DFT results

Task: estimate the DFT (PBEsol) result for Ru segregated at the Σ3 (111)[11̄0] symmetric tilt grain boundary in fcc Ir (1 solute atom per 0.77 nm²) (remark: the same calculation in r2SCAN missed its lab check).
Answer: min E_seg vs. substitutional solute in bulk Ir (E_seg < 0: segregation favored) -0.04 eV